Computed values

| crystal | symmetry | functional | remark | result |
|---|---|---|---|---|
| Na₃Ag₃NiF₈ | R3̄m | r2SCAN+U | - | E_form -2.11 eV/atom |
| La₂YMnS₅ | Cmc2₁ | r²SCAN | - | magnetic moment per atom 0.00 Bohr magnetons per atom |
| Ba₂PdCuN | P4/mmm | r²SCAN | - | closest Cu–N contact distance 1.84 angstrom; closest Ba–N contact distance 2.83 angstrom; closest Ba–Pd contact distance 3.38 angstrom |
| Sc2MoAl3 | R-3m | r²SCAN | - | Sc-3d N(EF) per eV per Sc atom 0.69; Mo-4d N(EF) per eV per Mo atom 0.80; Al-3p N(EF) per eV per Al atom 0.22 |
| La₂Au₄InGe₃ | P4̄m2 | r²SCAN | - | elastic stiffness constant C11 137 GPa; elastic stiffness constant C12 55.0 GPa; elastic stiffness constant C13 86.5 GPa; elastic stiffness constant C33 135 GPa; elastic stiffness constant C44 38.7 GPa; elastic stiffness constant C66 34.9 GPa |
| Fr2Gd6N2Te7 | C2/m | r2SCAN+rVV10 | - | magnetic moment per atom 0.00 Bohr magnetons per atom |
| C10H14O2 | Cc | HSE | - | calculated min. direct gap 6.02 eV; calculated E_gap with SO coupling 6.02 eV |
| KSrCuBr₅ | C2/c | r2SCAN+U+rVV10 | - | mean K Bader volume 23.8 Å3; mean Sr Bader volume 19.4 Å3; mean Cu Bader volume 14.9 Å3; mean Br Bader volume 43.1 Å3 |
| KPrSiS₄ | P2₁ | r2SCAN+rVV10 | 4f levels left out | calculated change in the smallest direct energy gap per unit volumetric strain 2.85 eV; inverse volume compressibility 26.0 GPa |
| RbYMnWO6 | P21 | r2SCAN+U | - | E_form -2.67 eV/atom |
| Y3Mg3RhPdCu | P-6 | r²SCAN | - | optical reflectivity R at 450 nm 53 %; optical reflectivity R at 550 nm 57 %; optical reflectivity R at 633 nm 59 %; optical reflectivity R at 650 nm 60 % |
| Ca₂AlOsO₆ | P2₁/c | r²SCAN | - | magnitude of e²qQ/h at the Al site 0.842 MHz; highest Al NQR frequency 0.252 MHz |
| ThPa3O8 | R-3m | r²SCAN | - | volume-normalised absorption cross-section of a small spherical particle in water over 400–700 nm 6.8 μm²/μm³; volume-normalised absorption cross-section of a small spherical particle in water over 700–1350 nm 18 μm²/μm³ |
| Ni₂CuZn₄ | I4/mmm | r²SCAN | - | average partial charge on nickel by Bader partitioning -0.32 e; average partial charge on copper by Bader partitioning -0.16 e; average partial charge on zinc by Bader partitioning 0.20 e |
| AgInS₂ | R3̄m | r²SCAN | - | E(VB) − E(VB−1) 0.36 eV |
| RhIr₄Al₅ | P4/mmm | r²SCAN | - | g(EF) 0.19 per eV per atom |
| FeAsP | P2/m | r²SCAN | - | E above hull 62 meV/atom; E_coh per atom 3.88 eV/atom; volumetric mass density 6.49 g cm⁻³ |
| La₃Pd₄Ag₂ | C2/m | r²SCAN | - | interband part of Im ε(ω) at a photon energy of 3 eV 11; interband part of Im ε(ω) at a photon energy of 5 eV 7.0 |
| Pb4(CO3)Cl6·H2O | P21/m | r2SCAN+rVV10 | - | mean Pb Bader volume 21.8 Å3; mean H Bader volume 1.9 Å3; mean C Bader volume 3.3 Å3; mean O Bader volume 14.3 Å3; mean Cl Bader volume 27.2 Å3 |
| Rb₅Cd₂Tl₁₁ | Amm2 | r²SCAN | - | zz component of the Cd electric-field-gradient tensor in its principal axis system -7.27 ×10²¹ V/m²; cadmium electric field gradient (EFG) asymmetry parameter 0.15 |
| Rb₂KAgF₅ | C2/m | r²SCAN | - | magnetic moment per atom 0.00 Bohr magnetons per atom |
| HfNb₂Te₆ | C2/m | HSE | - | calculated energy band gap 0.00 eV |
| Y₁₀Sn₃Sb₃ | P6̄2m | r²SCAN | - | B0 68 GPa |
| Mg₅(BO₃)₃F | Pnma | r2SCAN+SOC | - | energy separation of the spin-split valence bands 0.00 meV; spin-splitting coefficient αVB 0.00 eV Å; SOC-induced conduction-band spin splitting 0.00 meV; conduction-band spin-splitting constant α 0.00 eV Å |